DFT results

W2S3Te, two-dimensional crystal / HSE06 / theoretical E_gap: 2.1 eV
ZrSnSe4 [P-3m1] / r²SCAN / theoretical E_gap: 0.6 eV
SiGe [Pmma], +3% biaxial strain parallel to (010) / AM05 / theoretical E_gap: 0.0 eV; vs lab value: Si0.5Ge0.5 (alloy, amorphous): optical gap 1.43 eV (film, hydrogenated a-Si,Ge:H, about 50 at.% Ge, magnetron sputtered, Tauc plot)
VTaZrTi [Pmm2] / GGA-PBE / theoretical E_gap: 0.0 eV
SnZnO2 [Pm], at 2 GPa / rev-vdW-DF2 / theoretical E_gap: 0.4 eV
SbB2N3 [P6_3/mcm] / HSE06 / theoretical E_gap: 1.3 eV
o-hafnium oxide [Pca2_1] / PBE0@PBE / theoretical E_gap: 7.0 eV; vs lab value: HfO2 (monoclinic, P21/c): band gap 5.7 eV
Ti2PbBaO6 [Imm2], -1% biaxial strain parallel to (001) / GGA-PBE / theoretical E_gap: 2.5 eV
GeSi2 [Cm] / HSE06@PBE / theoretical E_gap: 1.0 eV
ZnTe [F-43m], +2% biaxial strain in the (001) plane / PBE+D3(BJ) / theoretical E_gap: 1.2 eV; vs lab value: unstrained ZnTe (cubic, F-43m): band gap 2.28 eV (300 K, direct)
Au6SnGe [Pmm2], -2.4% biaxial strain in the (001) plane / GGA-PBEsol / theoretical E_gap: 0.0 eV
InSc2N3 [P-3m1], +1% biaxial strain parallel to (0001) / GW (G0W0@PBE) / theoretical E_gap: 2.1 eV
TaZrC2 [Pmm2], -1.5% biaxial strain parallel to (001) / LAK / theoretical E_gap: 0.0 eV
ZrAl2BaO6 [R32], under 4.5 GPa / GGA-PBE / theoretical E_gap: 3.1 eV
Al3CuLi2O6 [C2/m] / GGA-PBE / theoretical E_gap: 2.3 eV
Co5IrMoTa [Amm2] / LDA / theoretical E_gap: 0.0 eV
BaCaHf2O6 [Imm2] / RPBE / theoretical E_gap: 4.2 eV
Cu2O [Pn-3m], +2.4% biaxial strain in the (001) plane, other dimensions held / LDA / theoretical E_gap: 0.4 eV; vs lab value: unstrained Cu2O (Pn-3m): band gap 2.17 eV
low quartz (silica) / RPBE / theoretical E_gap: 5.8 eV; vs lab value: band gap 8.9 eV (α-quartz)
Sn2Ni2Cu3Ag [Pm], +2% biaxial strain parallel to (001) / r²SCAN / theoretical E_gap: 0.0 eV
hcp Li [P63/mmc], +5.4% shear strain between [11-20] and [1-100] / GGA-PBE / theoretical E_gap: 0.0 eV; vs lab value: unstrained Li (phase not stated): band gap 0 eV (a metal, no gap)
zinc-blende aluminum antimonide / HSE06 / theoretical E_gap: 1.7 eV; vs lab value: band gap 1.58 eV (indirect)
Nb2LiNaO6 [R3], -1.6% uniaxial deformation along [0001] / GLLB-SC / theoretical E_gap: 5.7 eV
KCsH2F4 [I422] / HSE06@PBE / theoretical E_gap: 8.6 eV